Calculated properties

compound, space group, system, method, result
W2SSe3, P3m1, -1.2% biaxial strain in the (0001) plane, rev-vdW-DF2, directional harmonic mean hole mass ⟨1/mh*⟩⁻¹ 0.936 m_e; ΔE vs. the undeformed cell 4.565 meV/atom; half-trace of the in-plane stress tensor (compression negative) -3.025 GPa
SnTh2, I4/mcm, -, DFT-PBEsol, stiffness matrix element C33 114.7 GPa; stiffness matrix element C44 52.76 GPa; νH 0.297; vL (polycrystal) 3.476 km/s; S-wave velocity of the polycrystalline material 1.869 km/s; Debye temperature from elastic constants 200.0 K
CdGe4S5, I4/mmm, -, DFT-PBEsol, formation energy from the elements -0.32 eV atom⁻¹
ZnCdCl4, -, "2D slab, +1% equibiaxial in-plane strain", DFT-PBE, ionization potential (IP) 7.96 eV
Mn2BiSbO6, R3, -, MACE-MPA-0 (machine-learned potential), stiffness matrix element C11 108.8 GPa; stiffness matrix element C12 135.7 GPa; stiffness matrix element C13 37.92 GPa; stiffness matrix element C33 124.1 GPa; stiffness matrix element C44 19.43 GPa
NbHfO4, P-4m2, -, PW91, electronic DOS in a window of about ±0.2 eV centered on the Fermi energy 0.655 states/eV per atom
AlIn4NAs4, Cm, -, SevenNet-l3i5 (machine-learned potential), lowest zone-center optical phonon frequency (negative if imaginary) 29.49 cm⁻¹
Nb3SnPb2O9, P-3m1, -, PET-OMAD-S (machine-learned potential), V/N 13.2 Å^3/atom